Simulation summary

Formula  Case  Method  Remark  Minimum Hf–O bond length [Å]  Maximum bond distance r_max(Hf–O) [Å]  Hf–Cl(ads) bond length [Å]
hydroxylated (-111) surface of monoclinic HfO2 with 2.3 terminal and 2.3 bridging OH groups per nm²  surface Hf atom (bonded to 6 O, and to Cl of the adsorbate; 1.5 Å below the adsorbate-free surface's top heavy atom) beside reacted HCl (split into Cl (on Hf) and H (on O)), coverage 0.76 per nm²  r²SCAN+rVV10  other products may be lower  2.08  2.25  2.48